First-principles data

IrRh6Sc (space group No. 225) by r²SCAN -> atomic volume 14.2 Å³/atom
ThBi2O3S2 (space group No. 129) by r²SCAN+rVV10 -> atomic volume 19.1 Å³/atom